First-principles data

Formula & System & Functional & q_Bader(P) for one atom 1.2 Å from the defect center [e] & 2-atom average of the P net atomic charge (Bader) at 3.0 Å from the defect center [e] & 2-atom average of the P net atomic charge (Bader) at 3.3 Å from the defect center [e] & 2-atom average of the In net atomic charge (Bader) at 3.4 Å from the defect center [e] & 2-atom average of the In net atomic charge (Bader) at 3.6 Å from the defect center [e] & q_Bader(P) for one atom 4.0 Å from the defect center [e] \\
\hline
indium phosphide & Sn on the In site adjacent to an In vacancy defect, charge -2 & DFT (r2SCAN) & -0.64 & -0.66 & -0.84 & 0.80 & 0.79 & -0.67 \\